When Li4Cu3CrO8 (No. 166) is calculated with r2SCAN shifted to the HSE06 gap, the ordinary refractive index at 589 nm is 4.09 and the n (E ∥ c, λ = 589 nm) is 2.44.
We ran r2SCAN meta-GGA on Zn3(HPO4)(SeO3)2·H2O (No. 2) and found that its rigidity modulus is 25.0 GPa, its E is 65.7 GPa, its Poisson ratio is 0.31, its mass density is 4.05 g/cm^3, its bulk modulus of elasticity is 58.2 GPa and its universal elastic anisotropy index is 0.41.
When Sr3Th2ZrP6 (No. 12) is calculated with r2SCAN+SOC, the spin splitting ΔEVB is 0.00 meV, the spin-splitting parameter α of the valence band is 0.00 eV Å, the SOC-induced conduction-band spin splitting is 0.00 meV and the spin-splitting coefficient αCB is 0.00 eV Å.
When SmMoO4Cl (No. 12) is calculated with r2SCAN meta-GGA, the elastic stiffness constant C46 is 2.8 GPa.
We ran r2SCAN meta-GGA on Na2Nb3Cl9 (No. 12) and found that its E_above_hull is 4 meV per atom, its cohesion energy is 4.06 eV per atom and its mass density is 3.24 g/cm^3.
We ran r2SCAN meta-GGA on BaPdF4 (No. 140) and found that its me* (∥ ab) is 2.9 m_0 and its effective electron mass in the c direction is 1.4 m_0.
We ran r2SCAN+U shifted to the HSE06 gap on Ba3Fe2TeO9 (No. 186) and found that its n(0) is 2.05, its electronic part of the relative permittivity (εel) is 4.22, its RI at 589 nm is 2.12, its long-wavelength refractive-index anisotropy is 0.027, its birefringence (λ = 589 nm) is 0.035 and its Abbe value is 23.
We ran r2SCAN+rVV10 on KLaIn2Br6 (No. 146) and found that its electron band mass is 48.00 m_0.
We ran r2SCAN meta-GGA on spinel CuIn5S8 and found that its Cu–S nearest-neighbor distance is 2.36 Å and its In–S nearest-neighbor distance is 2.49 Å.
We ran r2SCAN meta-GGA on Y5TiP6 (No. 12) and found that its interband ε2 at 0.5 eV is 7.5, its interband ε2 at 0.75 eV is 4.9, its interband ε2 at 1 eV is 6.1, its interband ε2 at 1.25 eV is 8.4, its interband ε2 at 1.5 eV is 10 and its interband ε2 at 2 eV is 12.
We ran r2SCAN meta-GGA on CaMg2 (No. 139) and found that its interband ε2 at 3 eV is 3.3 and its interband ε2 at 5 eV is 2.0.
When RbAgHCl3 (No. 12) is calculated with HSE06 hybrid DFT, the calculated smallest direct band-gap energy Eg,dir is 4.54 eV and the bandgap calculated with spin–orbit coupling (SOC) is 4.29 eV.
When C19H14N2O3 (No. 2) is calculated with r2SCAN+rVV10, the H–N nearest-neighbor distance is 1.02 Å, the C–H nearest-neighbor distance is 1.08 Å, the C–O nearest-neighbor distance is 1.22 Å, the C–N nearest-neighbor distance is 1.33 Å and the closest C–C contact distance is 1.38 Å.
We ran r2SCAN+rVV10 on Rb2Sn2BiP (No. 156) and found that its formation enthalpy is -0.35 eV per atom.
We ran r2SCAN+rVV10 on CuPd2Te6 (No. 162) and found that its interband ε2 at 0.5 eV is 139, its interband ε2 at 0.75 eV is 67, its interband ε2 at 1 eV is 56, its interband ε2 at 1.25 eV is 44, its interband ε2 at 1.5 eV is 36 and its interband ε2 at 2 eV is 18.
When Na2Fe(AsO4)(CO3) (No. 11) is calculated with r2SCAN+U, the Vzz(C) is 3.01 ×10²¹ V/m², the carbon electric field gradient (EFG) asymmetry parameter is 0.34, the Vzz(As) is -3.14 ×10²¹ V/m², the arsenic electric field gradient (EFG) asymmetry parameter is 0.51, the As quadrupolar coupling magnitude is 23.6 MHz and the max. NQR freq. (As) is 12.3 MHz.
We ran r2SCAN+rVV10 on C15H5BBr6F2N2 (No. 15) and found that its mean net atomic charge of C from Bader analysis is 0.12 e, its mean net atomic charge of H from Bader analysis is 0.06 e, its mean net atomic charge of B from Bader analysis is 2.44 e, its mean net atomic charge of N from Bader analysis is -1.49 e, its mean net atomic charge of Br from Bader analysis is 0.02 e and its mean net atomic charge of F from Bader analysis is -0.86 e.
When Y2Ni3Ga6 (P-62m) is calculated with r2SCAN meta-GGA, the formation enthalpy is -0.54 eV per atom.
We ran r2SCAN+rVV10 on Fr3AuCl2 (No. 71) and found that its mean net atomic charge of Fr from Bader analysis is 0.84 e, its mean net atomic charge of Au from Bader analysis is -0.79 e and its mean net atomic charge of Cl from Bader analysis is -0.86 e.
We ran r2SCAN shifted to the HSE06 gap+SOC on Li6AtBr5 (No. 12) and found that its photon energy at which the direct absorption coefficient reaches 1 μm⁻¹ is 4.64 eV, its calculated blueshift of the absorption onset from the bandgap is 0.15 eV, its photon energy at which the direct absorption coefficient reaches 10 μm⁻¹ is 5.49 eV, its linear absorption coefficient (direct transitions, 589 nm) is 0.00 per μm and its limiting efficiency of a 0.5-micrometre-thick solar cell based on the direct absorption spectrum is 0.0 %.
We ran r2SCAN+rVV10 on CaZnSb2 (No. 139) and found that its Zn 3d electron count per atom (filled states) is 10, its Zn 3d-band center vs. EF (occupied states) is -8.01 eV, its Sb 5s electron count per atom (filled states) is 1.8, its Sb 5s-band center vs. EF (occupied states) is -9.42 eV, its Sb 5p electron count per atom (filled states) is 4.2 and its Sb 5p-band center vs. EF (occupied states) is -2.84 eV.
We ran r2SCAN+rVV10 on K4Ac3PuTe8 (No. 166) and found that its K 3p electron count per atom (filled states) is 6.0, its barycentre of the filled part of the K 3p band referenced to the valence band edge Ev is -13.64 eV, its Ac 6d electron count per atom (filled states) is 1.8, its Ac 5f electron count per atom (filled states) is 0.4, its barycentre of the filled part of the Ac 5f band referenced to the valence band edge Ev is -2.14 eV and its Pu 6d electron count per atom (filled states) is 2.0.
We ran r2SCAN meta-GGA on SrAgAuIn (No. 160) and found that its perceptual lightness L* is 84, its a* coordinate in CIELAB color space is 0.00, its b* is 22 and its chroma in the CIE L*a*b* colour space is 22.
We ran r2SCAN meta-GGA on Ag2PdF5 (No. 15) and found that its spacing between the uppermost valence band and the next one of like spin is 0.28 eV.